Computed values

hcp Ho (P63/mmc)
functional: DFT-r2SCAN
μ_Ho (excl. 4f moments): 0.34 Bohr magnetons

NpDyPo₄ (Imm2, #44)
functional: r²SCAN+rVV10
μ_Np (excl. 4f moments): 3.76 Bohr magnetons

MnPrSi (P4/nmm, #129)
functional: DFT-r2SCAN
μ_Pr (excl. 4f moments): 0.22 Bohr magnetons

Mn₂₃Er₆ (Fm3̄m, #225)
functional: DFT-r2SCAN
μ_Er (excl. 4f moments): 0.13 Bohr magnetons

MnErCsCl₆ (P312, #149)
functional: r²SCAN+U+rVV10
μ_Mn (excl. 4f moments): 4.50 Bohr magnetons

Pu₃NdNa₄S₈ (R3̄m, #166)
functional: DFT-r2SCAN
μ_Pu (excl. 4f moments): 4.74 Bohr magnetons

TcTb₆O₁₂ (R3̄, #148)
functional: DFT-r2SCAN
μ_Tc (excl. 4f moments): 0.57 Bohr magnetons

PaSm₂Rb₂Te₆ (C2/m, #12)
functional: r²SCAN+rVV10
μ_Pa (excl. 4f moments): 1.05 Bohr magnetons